Computed values

crystal & symmetry & functional & result \\
\hline
hexagonal Ta4SnC2As & P-6m2, #187 & r2SCAN meta-GGA & plasma frequency ω_p 4.95 eV; r.m.s. Fermi speed 6.11 ×10⁵ m/s; resistivity–mean free path product (ρλ) 13.5 ×10⁻¹⁶ Ω m²; minimum unscreened plasma frequency 3.75 eV; ħω_p (max) 5.45 eV; product of bulk resistivity and mean free path (ρ_0λ) along the optimal axis 11.1 ×10⁻¹⁶ Ω m² \\
Ni4PtSn & P6/mmm & r2SCAN meta-GGA & ρλ along the worst axis 9.61 ×10⁻¹⁶ Ω m²; current spin polarization 31 % \\
Y4SbTe2S & P2/m & r²SCAN+rVV10 & imaginary part of the interband dielectric function at 0.5 eV 31; imaginary part of the interband dielectric function at 0.75 eV 18; imaginary part of the interband dielectric function at 1 eV 15; imaginary part of the interband dielectric function at 1.25 eV 13; imaginary part of the interband dielectric function at 1.5 eV 9.4; imaginary part of the interband dielectric function at 2 eV 6.5 \\
rhombohedral Ba17Sr12 & R3m, #160 & r2SCAN meta-GGA & shortest Sr–Sr bond length 4.03 angstrom; minimum Ba–Sr interatomic distance 4.22 angstrom; shortest Ba–Ba bond length 4.28 angstrom \\
tetragonal Sc6Sn2CN & P4/mmm, #123 & r2SCAN meta-GGA & ρλ along the worst axis 20.3 ×10⁻¹⁶ Ω m² \\
hexagonal LaMg3Bi3 & P6_3/m, #176 & r²SCAN+rVV10 & m_e* (DOS) 2.4 m0; effective density of states at the conduction band edge at 300 K 9.6e+19 cm⁻³; CB1–CB2 separation 0.00 eV; effective mass of holes 0.26 m0; effective hole mass for density of states calculations 0.41 m0; N_V (300 K) 6.5e+18 cm⁻³ \\
orthorhombic Nb2Ni3Ir3 & Pmmm, #47 & r2SCAN meta-GGA & L* (CIELAB colour) 84; CIELAB a* -1; b* value 2; chroma in the CIE L*a*b* colour space 2 \\
ErFe4Ge2 & P42/mnm & r2SCAN meta-GGA & per-atom electron population of the occupied Ge(4p) states 3.3; barycentre of the filled part of the Ge 4p band referenced to the Fermi energy -3.59 eV \\